| Formula | Symmetry | Theory | Remark | Electronic density of states near the Fermi level (within about 0.2 eV) [states/eV per atom] | Mean Fermi speed [10⁵ m/s] | Spin polarisation near the Fermi level [%] |
|---|---|---|---|---|---|---|
| cubic intermetallic Li₃Dy | Fm3̄m | DFT-LDA | doubtful: the run may have ended in a false, metastable or unconverged electronic or spin state | 5.558 | 0.694 | -80.12 |